alpha-quartz SiO2, nearest-neighbor O_i–Zr_Si pair, charge state -1, total spin 1/2, approximate point group C1; PBEsol on HSE06 geometries; N↑ − N↓ summed over all O atoms 1.02 electrons; N↑ − N↓ summed over all Si atoms -0.01 electrons; N↑ − N↓ summed over all Zr atoms -0.01 electrons
zinc-blende GaAs, nearest-neighbor Sn_Ga–As_Ga pair, charge 0, spin 1/2, about Cs symmetry, nucleus: As with 3 As at 2.51 Å, part of the defect and with the most spin; PBEsol on HSE06 geometries (remark: the isotropic part lacks core polarization; in a test radical the isotropic part was over 25% off the all-electron value); A_iso(⁷⁵As) 719 MHz; b(⁷⁵As) (anisotropic hf term, A∥ = a + 2b) 105 MHz